Simulation summary

r2SCAN+SOC gives marcasite FeTe2 (space group Pnnm) (remark: The undoped crystal's own electrons and holes change the coefficient by 10 μV/K or more up to 10¹⁹ per cm³ at 600 K and up to 10²⁰ at 900 K, and the second set's often at heavier doping and lower temperature too. Those values hang on the gap, and on giving electrons and holes the same relaxation time. r2SCAN usually makes a gap too narrow) an intrinsic a-axis thermopower at 300 K of 392 μV K⁻¹, an intrinsic a-axis thermopower at 600 K of 144 μV K⁻¹, an intrinsic a-axis thermopower at 900 K of 16 μV K⁻¹, a Sb (undoped, 300 K) of 193 μV K⁻¹, a Sb (undoped, 600 K) of 55 μV K⁻¹ and a Sb (undoped, 900 K) of 5 μV K⁻¹.
HSE06+SOC predicts that InP5 (space group Pmc2_1) has an intrinsic Seebeck coefficient at 600 K of -79 μV K⁻¹ and an intrinsic Seebeck coefficient at 900 K of -13 μV K⁻¹.
HSE06+SOC gives Ta3Ga2 (space group P4/mbm) an intrinsic a-axis thermopower at 300 K of 5 μV K⁻¹, an intrinsic a-axis thermopower at 600 K of 10 μV K⁻¹, an intrinsic a-axis thermopower at 900 K of 14 μV K⁻¹, a c-axis Seebeck coefficient αc (undoped, T = 300 K) of 9 μV K⁻¹, a c-axis Seebeck coefficient αc (undoped, T = 600 K) of 18 μV K⁻¹ and a c-axis Seebeck coefficient αc (undoped, T = 900 K) of 26 μV K⁻¹.
r2SCAN+SOC gives TaTe4 (space group P4/mcc) (remark: The undoped crystal's own electrons and holes change the coefficient by 10 μV/K or more up to 10²¹ per cm³ at 300 K, up to 10²¹ at 600 K and up to 10²¹ at 900 K, and the second set's often at heavier doping and lower temperature too. Those values, of which some even have their sign reversed, hang on the overlap, and on giving electrons and holes the same relaxation time. r2SCAN can close a real gap. HSE06 gives these bands no gap) an intrinsic Seebeck coefficient at 300 K of -6 μV K⁻¹, an intrinsic Seebeck coefficient at 600 K of -11 μV K⁻¹ and an intrinsic Seebeck coefficient at 900 K of -13 μV K⁻¹.
r2SCAN+SOC gives Bi4MgO8 (space group P-1) (remark: The undoped crystal's own electrons and holes change the coefficient by 10 μV/K or more up to 10¹⁹ per cm³ at 900 K, and the second set's often at heavier doping and lower temperature too. Those values hang on the gap, and on giving electrons and holes the same relaxation time. r2SCAN usually makes a gap too narrow. HSE06 gives these bands a gap of 1.68 eV) an intrinsic Seebeck coefficient along the direction of highest electrical conductivity at 600 K of -764 μV K⁻¹, an intrinsic Seebeck coefficient along the direction of highest electrical conductivity at 900 K of -554 μV K⁻¹, a 600 K undoped thermopower along the axis of second-highest σ of -434 μV K⁻¹, a 900 K undoped thermopower along the axis of second-highest σ of -300 μV K⁻¹, a S (undoped, third-best conducting axis, 600 K) of 592 μV K⁻¹ and a S (undoped, third-best conducting axis, 900 K) of 441 μV K⁻¹.
r2SCAN+SOC predicts that BiSbTe3 (space group R3m) (remark: The undoped crystal's own electrons and holes change the coefficient by 10 μV/K or more up to 10¹⁹ per cm³ at 300 K, up to 10²⁰ at 600 K and up to 10²⁰ at 900 K, and the second set's often at heavier doping and lower temperature too. Those values hang on the gap, and on giving electrons and holes the same relaxation time. r2SCAN usually makes a gap too narrow. HSE06 gives these bands a gap of 0.07 eV) has an intrinsic Seebeck coefficient at 300 K of 19 μV K⁻¹, an intrinsic Seebeck coefficient at 600 K of 25 μV K⁻¹ and an intrinsic Seebeck coefficient at 900 K of 19 μV K⁻¹.
r2SCAN+SOC gives hexagonal WC (space group P-6m2) (remark: The undoped crystal's own electrons and holes change the coefficient by 10 μV/K or more up to 10²¹ per cm³ at 300 K, up to 10²¹ at 600 K and up to 10²¹ at 900 K, and the second set's often at heavier doping and lower temperature too. Those values hang on the overlap, and on giving electrons and holes the same relaxation time. r2SCAN can close a real gap. HSE06 gives these bands no gap) an intrinsic Seebeck coefficient at 300 K of 12 μV K⁻¹, an intrinsic Seebeck coefficient at 600 K of 22 μV K⁻¹ and an intrinsic Seebeck coefficient at 900 K of 30 μV K⁻¹.
HSE06+SOC predicts that ordered Sb2Se1.5S1.5 (space group Pmc2_1) has an intrinsic a-axis thermopower at 900 K of -626 μV K⁻¹, a Sb (undoped, 900 K) of -60 μV K⁻¹ and a c-axis Seebeck coefficient αc (undoped, T = 900 K) of 29 μV K⁻¹.
HSE06+SOC predicts that Ba2MgAsP (space group Cmc2_1) has an intrinsic Seebeck coefficient at 900 K of -415 μV K⁻¹.
r2SCAN+SOC gives CoSc7Cl12 (space group R-3) (remark: The undoped crystal's own electrons and holes change the coefficient by 10 μV/K or more up to 10¹⁹ per cm³ at 300 K, up to 10²¹ at 600 K and up to 10²¹ at 900 K, and the second set's often at heavier doping and lower temperature too. Those values hang on the gap, and on giving electrons and holes the same relaxation time. r2SCAN usually makes a gap too narrow. HSE06 gives these bands a gap of 0.65 eV) an intrinsic a-axis thermopower at 300 K of 412 μV K⁻¹, an intrinsic a-axis thermopower at 600 K of 266 μV K⁻¹, an intrinsic a-axis thermopower at 900 K of 210 μV K⁻¹, a c-axis Seebeck coefficient αc (undoped, T = 300 K) of 214 μV K⁻¹, a c-axis Seebeck coefficient αc (undoped, T = 600 K) of 102 μV K⁻¹ and a c-axis Seebeck coefficient αc (undoped, T = 900 K) of 65 μV K⁻¹.
HSE06+SOC predicts that Ag4Bi3InS8 (space group R-3m) has an intrinsic a-axis thermopower at 300 K of 29 μV K⁻¹, an intrinsic a-axis thermopower at 600 K of 22 μV K⁻¹, an intrinsic a-axis thermopower at 900 K of 23 μV K⁻¹, a c-axis Seebeck coefficient αc (undoped, T = 300 K) of 11 μV K⁻¹, a c-axis Seebeck coefficient αc (undoped, T = 600 K) of 24 μV K⁻¹ and a c-axis Seebeck coefficient αc (undoped, T = 900 K) of 28 μV K⁻¹.
r2SCAN+SOC gives Cu2SiTe2Se (space group Cmc2_1) (remark: The undoped crystal's own electrons and holes change the coefficient by 10 μV/K or more up to 10¹⁹ per cm³ at 600 K and up to 10²⁰ at 900 K, and the second set's often at heavier doping and lower temperature too. Those values, of which some even have their sign reversed, hang on the gap, and on giving electrons and holes the same relaxation time. r2SCAN usually makes a gap too narrow. HSE06 gives these bands a gap of 0.94 eV) an intrinsic Seebeck coefficient at 300 K of -175 μV K⁻¹, an intrinsic Seebeck coefficient at 600 K of -113 μV K⁻¹ and an intrinsic Seebeck coefficient at 900 K of -69 μV K⁻¹.
HSE06+SOC predicts that PdSi3P2 (space group P1) has an intrinsic Seebeck coefficient at 300 K of -121 μV K⁻¹, an intrinsic Seebeck coefficient at 600 K of -59 μV K⁻¹ and an intrinsic Seebeck coefficient at 900 K of -60 μV K⁻¹.
HSE06+SOC predicts that InP3 (space group R-3m) has an intrinsic a-axis thermopower at 300 K of 5 μV K⁻¹, an intrinsic a-axis thermopower at 600 K of 14 μV K⁻¹, an intrinsic a-axis thermopower at 900 K of 19 μV K⁻¹, a c-axis Seebeck coefficient αc (undoped, T = 300 K) of 8 μV K⁻¹, a c-axis Seebeck coefficient αc (undoped, T = 600 K) of 15 μV K⁻¹ and a c-axis Seebeck coefficient αc (undoped, T = 900 K) of 20 μV K⁻¹.
r2SCAN+SOC predicts that ordered Sc2Se0.5S2.5 (space group C2/m) (remark: The undoped crystal's own electrons and holes change the coefficient by 10 μV/K or more up to 10¹⁹ per cm³ at 600 K and up to 10²⁰ at 900 K, and the second set's often at heavier doping and lower temperature too. Those values, of which some even have their sign reversed, hang on the gap, and on giving electrons and holes the same relaxation time. r2SCAN usually makes a gap too narrow. HSE06 gives these bands a gap of 0.95 eV) has a S (undoped, third-best conducting axis, 300 K) of 826 μV K⁻¹, a S (undoped, third-best conducting axis, 600 K) of 545 μV K⁻¹ and a S (undoped, third-best conducting axis, 900 K) of 450 μV K⁻¹.
r2SCAN+SOC predicts that CuSi2P3 (space group Cc) (remark: The undoped crystal's own electrons and holes change the coefficient by 10 μV/K or more up to 10¹⁸ per cm³ at 600 K and up to 10¹⁹ at 900 K, and the second set's often at heavier doping and lower temperature too. Those values, of which some even have their sign reversed, hang on the gap, and on giving electrons and holes the same relaxation time. r2SCAN usually makes a gap too narrow. HSE06 gives these bands a gap of 0.98 eV) has a S (undoped, third-best conducting axis, 300 K) of 812 μV K⁻¹, a S (undoped, third-best conducting axis, 600 K) of 198 μV K⁻¹ and a S (undoped, third-best conducting axis, 900 K) of -349 μV K⁻¹.